Crystal	System	Theory	Remark	Result
a-InGaZnO (In:Ga:Zn = 2:1:1)	Ga atom (neighbours O at 1.87, 1.89, 1.90 and 1.92 Å; nearest metal In at 3.06 Å; 1.97 Å from the defect) at an O vacancy (charge +1; the missing O was bonded to 1 In, 1 Ga and 1 Zn; nearest metals Zn at 1.7 Å, Ga at 2.0 Å, In at 2.2 Å, Ga at 2.8 Å and Zn at 3.5 Å)	r2SCAN	a learned potential made the glass; it may ionize in a larger cell; this form is never the stable one in HSE06	integrated s spin density within the atom's PAW sphere 0.005 electrons; p contribution to the atom's net spin in its projector augmented-wave (PAW) sphere 0.008 electrons; d spin density integrated over the atom's PAW sphere 0.006 electrons
polar orthorhombic ZrO$_2$ with Ti substituting for 12.5% of the cations	(001)-oriented film at 0% biaxial strain, single Zr$_{28}$Ti$_4$O$_{64}$ special quasirandom structure	PBEsol	not checked against measurements	one third of the trace of the static dielectric tensor at fixed strain 32.3; static relative permittivity ε$_r$ along the film normal at constant strain 35.9; one third of the trace of the optical dielectric tensor 5.77; κ along the long axis a (static, fixed strain) 25.5; b-axis static k value at fixed strain 35.5; ε$_c$ at fixed strain (static, polar axis) 35.9
monoclinic (P21/c) Hf0.5Zr0.5O2 with Ga on 12.5% of the cation sites and compensating vacancies on 3.12% of the O sites	stress-free, one quasi-random Hf14Zr14Ga4O62 cell	LDA	-	one third of the trace of the static dielectric tensor at fixed strain 17.8; minimum principal value of the static relative permittivity tensor at fixed strain 15.6; intermediate principal static dielectric constant at constant strain 18.1; ε$_{max}$^S (static, largest principal value) 19.8
AlHMe2 adsorbed on bare Cu(111)	intact molecule, surface coverage 1.14 nm^-2	rev-vdW-DF2	the same calculation in r2SCAN+rVV10 missed its lab check; counts from the monomer, though the vapour can be largely dimers	E$_{ads}$ (negative for stable adsorption) -1.41 eV